Simulation summary

## rearranged form of amorphous HfO2 with F, then modified (O replaced by 2 F: 0.8 per nm²), recoil ejection of HfF from the surface, kick along the outward normal to the group HfF as a whole, which has 2 Hf-O and 5 Hf-F bonds to the surface and whose Hf lies 1.77 Å below the highest atom, 1.19 nm² cell at 0 K, one trajectory after a recoil of 16.41 eV
r2SCAN molecular dynamics results
remark: may be off, as the trajectory didn't conserve energy well; a learned potential made the glass
angle of its flight from the normal (as the HfF5 comes clear): 10 degrees
kinetic energy of its lateral motion (as the HfF5 comes clear): 0.14 eV
kinetic energy of its rotation and vibration (as the HfF5 comes clear): 1.25 eV
kinetic energy of the slab (as the HfF5 comes clear): 1.40 eV
largest displacement in the slab (as the HfF5 comes clear): 1.03 Å